Formula, Space group, Case, Functional, Remark, Result
"AlN(0001), with three F for every four top Al atoms", -, "surface Al atom (bonded to 3 N, and to O of the adsorbate; 1.7 Å below the adsorbate-free surface's top heavy atom) beside intact adsorbed EtOH, coverage 1.00 per nm²", r²SCAN on r²SCAN+rVV10 geometries, the slab has an unscreened polarization field; a bond of the surface opens, "Bader charge of Al (ground state) 2.43 e; Bader charge of Al (with the core hole, counting its charge) 2.75 e"
gaseous Ge(MeCp)2, -, name: bis(methylcyclopentadienyl)germanium, ωB97M-V without VV10//ωB97X-D3(BJ), not checked against measurements, mean static electronic polarizability 25.9 Å³
"O-covered Mo(110) (0.50 ML, threefold sites, 2×1)", -, "surface O atom (bonded to 3 Mo, and to Si of the adsorbate; 0.2 Å above the adsorbate-free surface's top heavy atom) beside reacted SiH2(NHtBu)2 (split into C8H21N2Si (on O) and H (on Mo)), adsorbate coverage of 0.55 per nm²", r²SCAN on r²SCAN+rVV10 geometries, other products may be lower, "Bader charge of O (ground state) -1.42 e; Bader charge of O (with the core hole, counting its charge) -0.92 e"
a-GaZnO (Ga:Zn = 1:2), -, "Zn atom (bonded to 3 O; to 4 O without the defect; 1.79 Å from the defect) at an O vacancy holding one H (charge -1; as H on metal; the missing O was bonded to 4 Zn; nearest metals Zn at 1.8 Å, Zn at 1.8 Å, Zn at 2.0 Å, Zn at 2.2 Å and Ga at 3.1 Å)", r²SCAN, "not checked against measurements; a learned potential made the glass; it may ionize in a larger cell; metals trap two of the electrons, and in HSE06 such forms are almost never as stable as charge +1; without the cell's charged background, about 0.2 eV higher per unit of positive charge; with the core hole its sign may differ", initial-state Zn 1s binding-energy shift (relative to its element's mean in the defect-free film) 0.36 eV; initial-state Zn 1s binding-energy shift (relative to the same atom without the defect) 0.45 eV
baddeleyite (ZrO2), -, "Nb substituting for Zr complexed with Sc substituting for Zr, lowest-energy configuration for each charge state", DD-r²SCAN, the pair may not be bound; the supercell may bias an open shell's anisotropy; not checked against measurements, "lowest principal value of the elastic dipole (positive if it expands the crystal) (charge -2, Fermi level at the valence band top) -1.5 eV; middle principal value of the elastic dipole (positive if it expands the crystal) (charge -2, Fermi level at the valence band top) 0.0 eV; highest principal value of the elastic dipole (positive if it expands the crystal) (charge -2, Fermi level at the valence band top) 9.0 eV"
Mo(110)/w-Al0.67Sc0.33N(0001)/Mo(110) capacitor in short circuit, -, "8 cation planes thick, ordered alloy with zigzag chains of the rarer cation, bcc Mo strained to fit the film, abrupt single-domain model, with Ta in place of the metal of the electrode's first plane at its top interface, polarized away from the top interface, at the interface that the polarization points toward", r²SCAN+rVV10, not checked against measurements, areal density of contacts from the film's Sc to the electrode's Mo 18.1 per nm²; shortest length of contacts from the film's Sc to the electrode's Mo 2.77 Å; mean length of contacts from the film's Sc to the electrode's Mo 3.48 Å
diamond cubic Si, Fd-3m, "substitutional Bi impurity complexed with a substitutional Bi impurity, spin magnetic moments of 1 and 0 μB in charge states +1 and 0, respectively", HSE, one charge is never the lowest (negative U); it has rearranged away from the named sites; the pair isn't bound at some charges; one vibration describes it poorly; such values missed their lab check, "Huang Rhys factor (charge +1, from the geometry of charge 0) 53; effective phonon energy (charge +1, along the +1/0 configuration coordinate) 7 meV; effective phonon energy (charge 0, along the +1/0 configuration coordinate) 8 meV; emission width at 0 K (hole capture at charge 0) 0.09 eV"
InAs(110) (clean surface), -, "N atom (in C6H18HfN3; bonded to 2 C and Hf; one of 3 alike) of the adsorbed product of the step Hf(NMe2)4 → Hf(NMe2)3* + NMe2*, adsorbate coverage of 0.64 per nm²", PBEsol ΔSCF on r²SCAN+rVV10 geometries, "its lab check passed, but had no case like this; the product may have lower forms", "core-level N 1s binding energy (from the vacuum level of the adsorbate-free surface, calibrated to one measured line) 402.97 eV"
clean anatase-TiO2(101) slab, -, "F atom (bonded to B, and to Ti of the surface) of intact adsorbed BF3, adsorbate coverage of 0.86 per nm²", r²SCAN+rVV10, -, bond length F-B 1.54 Å; bond length F-Ti (to the surface) 2.03 Å; height above the adsorbate-free surface's top heavy atom 1.2 Å
W, Im-3m, "In substituting for W at a ⟨100⟩ edge dislocation, slip vector ⟨100⟩ on (011), line sense along ⟨011⟩, one defect per 8.9 Å of dislocation length", GGA-PBEsol, the same calculation in r2SCAN missed its lab check, binding energy to the dislocation (positive if they attract) 1.70 eV
m-HfO2, -, "Os substituting for Hf, charge +1, spin 3/2, about C1 symmetry, nucleus: O with 1 Os at 1.94 Å and 2 Hf at 2.11 Å, 1.94 Å from the atom with the most spin", DD-PBE0 on HSE06 geometries, -, isotropic ¹⁷O hyperfine coupling a -3.34 MHz; axial ¹⁷O hyperfine coupling b (A∥ = a + 2b) -4.16 MHz; quadrupole coupling eQVzz/h of ¹⁷O -4.22 MHz; net spin on the atom (in its Voronoi cell) 0.110 electrons
hydroxylated hexagonal La2O3(0001) with 10.0 × 10¹⁴ OH per cm², -, "loss peak (mostly the O-H stretch of weakly hydrogen-bonded OH bonded to three La; the higher in wavenumber of 2 such) in the infrared difference spectrum (after less before, reacting groups only, field normal to the surface, 20 cm-1 line width) of the step O-H* + O-HfCl3* → (O)2HfCl2* + HCl (earlier: HfCl4 binds at O-H and loses Cl as HCl), computational cell 1.2 nm² in area", r²SCAN+rVV10, such values missed their lab check in r2SCAN+rVV10; one of several forms of this termination; the product may have lower forms, harmonic wavenumber 3759 cm-1
dication [Zr(C5H7O2)2(H2O)4]²⁺ in water, -, "square antiprismatic, singlet, ligand bound by 4 carbonyl O; ligand, in any protonation state: acetylacetonate", ωB97M-V/SMD//B3LYP-D4 with no outer waters, -, lowest Wiberg bond order from Zr to the ligand's carbonyl O 0.53; highest Wiberg bond order from Zr to the ligand's carbonyl O 0.55; lowest Wiberg bond order from Zr to water 0.31; highest Wiberg bond order from Zr to water 0.34
"F/NH-terminated β-Si3N4(0001) (6.0 F/nm², 6.0 NH/nm²)", -, "etch step (*N)2(*NH)SiF + HF(g) + H2O(g) → (*N)(*NH)SiF2 + *NH + H2O(g) (HF breaking the Si-N back bond (to *N), with H2O as the proton's relay), simulation box with 1.50 nm² in-plane area", HSE06-D3(BJ)//r²SCAN+rVV10 with a ωB97M-V cluster correction, not checked against measurements, "co-adsorption energy of both molecules before reaction (negative if bound) -0.88 eV; reaction energy (from the separated reactants to the separated products) 0.13 eV; reaction energy (from the separated reactants to the adsorbed products, before desorption) -0.27 eV"
dissociation of adsorbed IrF2 into adsorbed IrF and F on Ir(100), -, -, r²SCAN+rVV10//rev-vdW-DF2, this method puts whole depositions too far uphill, reaction energy (each species adsorbed separately) -0.83 eV
"pyridine adsorbed on fluorinated rutile GeO2(110), with 5.6 terminal F and 5.6 bridging F per nm²", -, 0.93 intact molecules per nm², r²SCAN+rVV10, "the gap nearly closes, so it's sensitive to the cell and method", shortest nonbonded distance from adsorbate C to surface F 2.99 Å
gas-phase reaction BMe2(Me-amd) → BMe2 + Me-amd, -, "Me-amd: N,N'-dimethylacetamidinato", a collision-limit estimate on CCSD(T)//PBE0-D3(BJ), not checked against measurements; the program warned about an electronic state, log10 of an upper bound on the high-pressure rate constant in s⁻¹ (200 °C) -34.6; log10 of an upper bound on the high-pressure rate constant in s⁻¹ (300 °C) -25.0; log10 of an upper bound on the high-pressure rate constant in s⁻¹ (400 °C) -18.2
HfZrO4, Pc, "La substituting for Zr complexed with N substituting for O, polar orthorhombic phase, Hf and Zr in alternate (001) planes, charge 0, on the O site with 2 Zr at 2.04 to 2.16 Å and 1 Hf at 2.13 Å, atom: N with 1 O at 1.54 Å, 2 Zr at 2.12 to 2.82 Å, 1 Hf at 2.14 Å and 1 La at 2.44 Å, part of the defect", r²SCAN ΔSCF, such values missed their lab check, core-level N 1s binding-energy shift (relative to N on O's site at charge -1) 2.73 eV; initial-state part of the N 1s shift (relative to N on O's site at charge -1) 2.46 eV; final-state (screening) part of the N 1s shift (relative to N on O's site at charge -1) 0.27 eV
amorphous InGaZnO_x (In/Ga/Zn molar ratio 1/4/1), -, "O atom (neighbours Ga at 1.88 Å (which has 4 O), Ga at 1.95 Å (5 O), Ga at 1.96 Å (4 O); 3.83 Å from the defect) at an O vacancy holding one H (charge +1; as H on metal; the missing O was bonded to 2 Ga and 1 Zn; nearest metals Ga at 1.7 Å, Ga at 2.2 Å, Zn at 2.7 Å, Ga at 2.9 Å and Ga at 3.5 Å)", r²SCAN, such values missed their lab check; a learned potential made the glass, quadrupole coupling C_Q of ¹⁷O 5.32 MHz; field-gradient asymmetry η 0.39
gaseous YH(tBu)2, -, name: bis(tert-butyl)hydridoyttrium, G0W0@ωB97X-D3(BJ)//ωB97X-D3(BJ), not checked against measurements, "binding energy of occupied level 13 (counted from the highest, with levels of like energy grouped) 31.5 eV"
4H-SiC, P63mc, "Sc on Si's site next to interstitial O, 4H polytype, charge -1, on the Si site with 4 C at 1.88 to 1.89 Å and the C site with 4 Si at 1.89 Å, atom: C with 1 O at 1.41 Å, 2 Si at 1.79 Å and 1 Sc at 2.16 Å, 1.4 Å from the defect", PBEsol ΔSCF on r²SCAN geometries, such values missed their lab check, core-level C 1s binding-energy shift (relative to the same site in the perfect crystal) -0.16 eV; core-level C 1s binding-energy shift (relative to the mean over C's sites in the perfect crystal) -0.13 eV
Al on a Si site at the Si-terminated NiSi2(111)/N-terminated TiN(111) coincidence interface, -, "1 solute per 0.88 nm², 7:12 surface unit cell match, twist angle 10.9°, TiN strain -2.8% and -2.8%", r²SCAN, "this method missed its lab check; an idealized interface, with no sites tried inside the TiN; may not be fully relaxed; the conductor would break within itself first; the fracture surfaces are metastable", Rice-Wang change in the work of separation per solute atom (negative if embrittling) (solute on the NiSi2 fracture surface) 0.07 eV; change in the work of separation per area (solute on the NiSi2 fracture surface) 0.01 J/m²
InSb (F-43m) with C on 3.12% of the Sb sites (4.5×10²⁰ cm⁻³), -, "periodic array of neutral dopants, at the undoped r2SCAN+rVV10 lattice, no spin-orbit coupling", r²SCAN, not checked against measurements, "band velocity relative to the undoped band's (corrected for the array's band folding, at the Fermi surface) 0.96; spectral weight kept by the unfolded band (at the Fermi surface) 93 %; share of the band on C (at the Fermi surface) 0.8 %; share of the band on the replaced atom before doping (at the Fermi surface) 2.5 %"
gas-phase reaction WBr2F3 + HF → WBrF4 + HBr, -, -, CCSD(T)//ωB97X-D3(BJ), "the same calculation in ωB97M-V missed its lab check on activation energies; the saddle lies below the separated products; strong spin-orbit coupling is left out; its basis overbinds saddles with such heavy atoms, so the barrier is probably too low", "activation enthalpy at 298 K (from separated reactants, doublet path) -12.5 kJ/mol"